{"compound": "GaAlNi6Si4", "space_group": "No. 191", "method": "HISS", "lowest optical phonon at the zone centre (negative if imaginary) [cm⁻¹]": 95.51}